At the harmonic transition-state theory on RPBE//rev-vdW-DF2 level, N(CH3)3 loss from AlH3(N(CH3)3)* to give AlH3* + N(CH3)3* on Ni2Al3(10-11) (Al-terminated) (remark: the barrier may be too low, as DFT didn't follow the whole path) shows a log10 of the forward rate constant in s⁻¹ (200 °C) of 4.6, a log10 of the forward rate constant in s⁻¹ (300 °C) of 6.2, a log10 of the forward rate constant in s⁻¹ (400 °C) of 7.3, a log10 of the backward rate constant in s⁻¹ (300 °C, per site at unit coverages) of 7.1 and a log10 of the reaction probability per collision from the gas (300 °C) of -1.1. At the harmonic transition-state theory on optB88-vdW//rev-vdW-DF2 level, the reaction AlH3(N(CH3)3)* → AlH3* + N(CH3)3* on Al/Rh-terminated RhAl(110) precovered with 15.8 Rh per nm² (1.01 nm² cell) (remark: the same calculation in rev-vdW-DF2 missed its lab check on clean surfaces' barriers; an adsorbed state may be short-lived; it may split as it lands; only an estimate, as no saddle converged; may be too fast, as any rise to the separated fragments isn't counted) shows a log10 of the forward rate constant in s⁻¹ (200 °C) of -4.4, a log10 of the forward rate constant in s⁻¹ (300 °C) of -1.3 and a log10 of the forward rate constant in s⁻¹ (400 °C) of 0.8. According to harmonic transition-state theory on rev-vdW-DF2, H loss from SiH3Cl* to give SiH2Cl* and H* on the Si-terminated (112) facet of tetragonal-phase WSi2 already carrying 6.4 Br adatoms per nm² (1.24 nm² cell) (remark: this method missed its lab check on clean surfaces' barriers; the surface itself rearranges; the layer has a lower arrangement that the search missed; the layer rearranges into a higher form than its reference, and a lower one may exist) has a log10 of the forward rate constant in s⁻¹ (200 °C) of -0.4, a log10 of the forward rate constant in s⁻¹ (300 °C) of 1.8 and a log10 of the forward rate constant in s⁻¹ (400 °C) of 3.3. According to harmonic transition-state theory on optB88-vdW//rev-vdW-DF2, the reaction RuF5* + Al* → RuF4* + AlF* on Al-terminated RuAl(100) precovered with 14.9 Al per nm² (1.07 nm² cell) (remark: the same calculation in rev-vdW-DF2 missed its lab check on clean surfaces' barriers; the surface itself rearranges; it may split as it lands; the layer is metastable; the barrier may be too low, as DFT didn't follow the whole path; may be too fast, as any rise to the separated fragments isn't counted; further bonds break past the saddle) has a log10 of the forward rate constant in s⁻¹ (200 °C, per site at unit coverages) of 9.8, a log10 of the forward rate constant in s⁻¹ (300 °C, per site at unit coverages) of 10.5 and a log10 of the forward rate constant in s⁻¹ (400 °C, per site at unit coverages) of 10.9. At the harmonic transition-state theory on rev-vdW-DF2 level, the surface reaction MoO2Br2* + SiH3* → MoO2Br* + SiH3Br* on the mixed Mo/Si-terminated (110) surface of tetragonal MoSi2 (remark: this method missed its lab check on barriers; close to its periodic image, so may depend on the cell's size) shows a log10 of the forward rate constant in s⁻¹ (200 °C, per site at unit coverages) of 6.3, a log10 of the forward rate constant in s⁻¹ (300 °C, per site at unit coverages) of 7.6, a log10 of the forward rate constant in s⁻¹ (400 °C, per site at unit coverages) of 8.5 and a log10 of the backward rate constant in s⁻¹ (300 °C, per site at unit coverages) of 8.3. According to harmonic transition-state theory on rev-vdW-DF2, the reaction TiF4* + H* → TiF3* + HF* on Si-terminated C54-TiSi2(111) precovered with 17.6 H per nm² (1.36 nm² cell) (remark: this method missed its lab check on clean surfaces' barriers; the surface itself rearranges; the layer has a lower arrangement that the search missed; the barrier may be too high, as the path starts above the reactants' lowest state; the layer rearranges into a higher form than its reference, and a lower one may exist; the search may have missed a lower arrangement of the layer; may include a further rebuilding of the surface; a lower path, on which other bonds change too, may exist; the barrier may be too low, as DFT didn't follow the whole path; may be too fast, as any rise to the separated fragments isn't counted) has a log10 of the forward rate constant in s⁻¹ (200 °C, per site at unit coverages) of -18.3, a log10 of the forward rate constant in s⁻¹ (300 °C, per site at unit coverages) of -13.1 and a log10 of the forward rate constant in s⁻¹ (400 °C, per site at unit coverages) of -9.4. At the harmonic transition-state theory on optB88-vdW//rev-vdW-DF2 level, the reaction Rh(C2H4)2(Cp)* → Rh(cyclo[CCHCHCHCH])(C2H4)2* + H* on Rh(100) (remark: the same calculation in rev-vdW-DF2 missed its lab check on barriers; an adsorbate's ring lies on the surface, and has nearly left its metal; the barrier may be far too high, as the path may not begin at the reactant's lowest pose) shows a log10 of the forward rate constant in s⁻¹ (200 °C) of 8.4, a log10 of the forward rate constant in s⁻¹ (300 °C) of 9.1, a log10 of the forward rate constant in s⁻¹ (400 °C) of 9.6 and a log10 of the backward rate constant in s⁻¹ (300 °C, per site at unit coverages) of 2.3. At the harmonic transition-state theory on optB88-vdW//rev-vdW-DF2 level, the surface reaction Ti(CH3)Cl_ads → Ti(CH3)_ads + Cl_ads on Ti5Si3(0001), Si/Ti termination (remark: the same calculation in rev-vdW-DF2 missed its lab check on barriers; the program warned about an electronic state) shows a log10 of the forward rate constant in s⁻¹ (200 °C) of 8.3, a log10 of the forward rate constant in s⁻¹ (300 °C) of 9.0, a log10 of the forward rate constant in s⁻¹ (400 °C) of 9.5 and a log10 of the backward rate constant in s⁻¹ (300 °C, per site at unit coverages) of 5.9. At the harmonic transition-state theory on r²SCAN+rVV10//rev-vdW-DF2 level, the reaction MoO2(acac)2* → MoO2(acac)* + acac* on Mo(321) precovered with 16.2 B per nm² (1.67 nm² cell, acac: acetylacetonate) (remark: the same calculation in rev-vdW-DF2 missed its lab check on clean surfaces' barriers; the barrier may be too high, as the path starts above the reactants' lowest state; may be too fast, as any rise to the separated fragments isn't counted) shows a log10 of the forward rate constant in s⁻¹ (200 °C) of -7.9, a log10 of the forward rate constant in s⁻¹ (300 °C) of -4.3, a log10 of the forward rate constant in s⁻¹ (400 °C) of -1.8 and a log10 of the reaction probability per collision from the gas (300 °C) of 0.0. At the harmonic transition-state theory on optB88-vdW//rev-vdW-DF2 level, the reaction Ni(acac)2* → Ni(CH3C(O)CC(CH3)O)(acac)* + H* on Al/Ni-terminated NiAl(110) precovered with 4.9 C2H5 per nm² (1.64 nm² cell, acac: acetylacetonate) (remark: the same calculation in rev-vdW-DF2 missed its lab check on clean surfaces' barriers; may be too fast, as any rise to the separated fragments isn't counted) shows a log10 of the forward rate constant in s⁻¹ (200 °C) of -12.0, a log10 of the forward rate constant in s⁻¹ (300 °C) of -8.2, a log10 of the forward rate constant in s⁻¹ (400 °C) of -5.4 and a log10 of the reaction probability per collision from the gas (300 °C, if the layer doesn't block it) of -17.4. According to harmonic transition-state theory on rev-vdW-DF2, the ligand-loss step in which adsorbed Al(CH3CH(CH2)CH3)(EtCp) sheds its CH3CH(CH2)CH3 ligand, which stays adsorbed, leaving Al(EtCp)*, on the IrAl(110) surface terminated by both Al and Ir (remark: this method missed its lab check on barriers; an adsorbate's ring lies on the surface, and has nearly left its metal; a much lower path may exist) has a log10 of the forward rate constant in s⁻¹ (200 °C) of -3.2, a log10 of the forward rate constant in s⁻¹ (300 °C) of -0.1 and a log10 of the forward rate constant in s⁻¹ (400 °C) of 2.0. At the harmonic transition-state theory on optB88-vdW//rev-vdW-DF2 level, the splitting of adsorbed C2H6 into adsorbed C2H5 and one hydrogen adatom on the silicon-terminated (210) face of HfSi (axis lengths b < c < a) (remark: the same calculation in rev-vdW-DF2 missed its lab check on barriers) shows a log10 of the forward rate constant in s⁻¹ (200 °C) of 2.0, a log10 of the forward rate constant in s⁻¹ (300 °C) of 3.8, a log10 of the forward rate constant in s⁻¹ (400 °C) of 5.1, a log10 of the backward rate constant in s⁻¹ (300 °C, per site at unit coverages) of 9.5 and a log10 of the reaction probability per collision from the gas (300 °C) of -7.5.